{"compound": "WMo6Cr", "space_group": "P4/mmm", "method": "r2SCAN", "bulk modulus K [GPa]": 253}
{"compound": "Li2TcBr6", "space_group": "R-3", "method": "r²SCAN+rVV10", "Bader partial charge averaged over Li sites [e]": 0.90, "Bader partial charge averaged over Tc sites [e]": 1.43, "Bader partial charge averaged over Br sites [e]": -0.54}